Simulation summary

Within r2SCAN+SOC, Pb<sub>Ti</sub> in zirconium titanium tantalum nitride ZrTiTa<sub>2</sub>N<sub>4</sub> (Pmm2) (1 out of 4) is found to have an energy of substitution of 7.5 eV.
Mo<sub>Ta</sub> in calcium lanthanum tantalum oxide Ca<sub>2</sub>LaTaO<sub>6</sub> (R-3) (1 out of 7) was studied in MS-B86bl (remark: doubtful: it includes the strain energy of another functional's geometry), where its energy of substitution equals 3.9 eV.
Na substituting for Ta in TaS2 (R-3m) (1 in 8) was studied in r2SCAN+D3(BJ), where its energy of substitution equals 2.2 eV.
Within rVV10, a substitutional vanadium impurity at the Hf site (site 1 of 2) in Hf<sub>2</sub>S<sub>5</sub>Se<sub>3</sub>Ti<sub>2</sub> (P3m1) (1 out of 8) is found to have an energy of substitution of 2.2 eV.
Hf<sub>Zr</sub> in ZrS<sub>2</sub> (zirconium(IV) sulfide) (P6<sub>3</sub>mc) (1 out of 8) was studied in r2SCAN+D3(BJ), where its energy of substitution equals 0.0 eV.
P<sub>O</sub> (site 1 of 7) in yttrium tantalum oxide Y<sub>3</sub>TaO<sub>7</sub> (P-1) (1 out of 28) was studied in GGA-PBEsol, where its energy of substitution equals 6.5 eV.
Pb<sub>Al</sub> in LaYAl<sub>2</sub> intermetallic (P4/mmm) (1 out of 16) was studied in GGA-PBEsol, where its energy of substitution equals -0.1 eV.
Within GGA-PBEsol, Hf<sub>Nb</sub> in Nb<sub>6</sub>RhAu intermetallic (Pm-3) (1 out of 24) is found to have an energy of substitution of -0.3 eV.